With HSE, we obtain for a nearest-neighbor Ca$_{\mathrm{Al}}$–Sc$_{\mathrm{Al}}$ pair in wurtzite AlN in P6$_3$mc, hexagonal (+1 charge state, spin-1, near-Cs symmetry) a total net spin on aluminum atoms of -0.01 electrons, a total net spin on calcium atoms of 0.10 electrons, a total net spin on nitrogen atoms of 1.91 electrons and a total net spin on scandium atoms of 0.00 electrons.